DFT results

r²SCAN+rVV10 run on AlCs₆Sb₃ (P2₁/m) finished: bulk modulus = 15 GPa